At the SevenNet-l3i5 (machine-learned potential) level, orthorhombic YCuSnS3 in Ama2, No. 40 shows an E_form of -1.05 eV atom⁻¹.